Task: estimate the LAK on r2SCAN geometries result for an O atom (bonded to 2 In and 1 Ga; 2.82 Å from the defect) at an O vacancy holding one H (charge -1; as H on metal; the missing O was bonded to 2 In, 1 Ga and 1 Zn; nearest metals Ga at 1.8 Å, Zn at 1.9 Å, In at 2.3 Å, In at 3.5 Å and In at 3.6 Å) in amorphous InGaZnO4 (cooled at 270 K/ps) (remark: such values missed their lab check; a learned potential made the glass; metals trap two of the electrons, and in HSE06 such forms are almost never as stable as charge +1; includes a lasting rearrangement of the glass).
Answer: quadrupole coupling C_Q of ¹⁷O 5.13 MHz